Computed values

HfTeSe2S2 [P-1] by SCAN (remark: doubtful: it includes the strain energy of another functional's geometry) -> ΔH_mix relative to HfTeSe4 (C2/m) and HfTeS4 (C2/m) 3.295 meV/atom